- Si0.5Ge0.5(100)-(2×1), with one H on each dimer atom, then modified (H replaced by Cl: 6.5 per nm²), recoil ejection of Cl from the surface, PKA: outermost Cl with 1 Cl–Ge bond to the surface, E_PKA = 4.014 eV, direction: outward normal, cell: 1.22 nm², temperature: 0 K, one trajectory: r2SCAN molecular dynamics greatest force pulling the Cl back 2.34 eV/Å, rise of the Cl at the greatest force 0.58 Å, angle of its flight from the normal (as the Cl comes clear) 20 degrees, kinetic energy of its lateral motion (as the Cl comes clear) 0.05 eV, kinetic energy of the slab (as the Cl comes clear) 0.15 eV, largest displacement in the slab (as the Cl comes clear) 0.41 Å
- chlorinated monoclinic HfO2(-111), with 2.3 terminal Cl and 6.9 bridging Cl per nm², recoil ejection of Cl from the surface, PKA: outermost Cl with 1 Cl–Hf bond to the surface, E_PKA = 5.187 eV, direction: outward normal, cell: 1.31 nm², temperature: 0 K, one trajectory: r2SCAN molecular dynamics (remark: the fragment may still share charge with the slab where its flight was stopped) greatest force pulling the Cl back 2.16 eV/Å, rise of the Cl at the greatest force 0.60 Å, angle of its flight from the normal (as the Cl comes clear) 8 degrees, kinetic energy of its lateral motion (as the Cl comes clear) 0.03 eV, kinetic energy of the slab (as the Cl comes clear) 0.28 eV, largest displacement in the slab (as the Cl comes clear) 0.38 Å